RPBE run on MoCrSi2 (space group P21), (001) surface, 9.4 Å film (remark: doubtful: it includes the strain energy of another functional's geometry) finished: surface energy = 2.1 J/m²
PBEsol run on Fe3CoB4 (space group No. 44) finished: lattice constant a = 2.893 Å, lattice constant b = 2.915 Å, lattice constant c = 14.71 Å, density = 7.222 g/cm³, mean distance to the nearest neighbour = 1.949 Å, mean distance from Co to its 7 nearest neighbours = 2.097 Å
r²SCAN run on SnGe3(11-20) (space group No. 160), film thickness: 8.3 Å, termination: H finished: ionization potential = 4.6 eV
PBEsol run on NiZnInBi (space group P3m1), (11-20) surface, 6.4 Å film finished: surface energy = 0.8 J/m²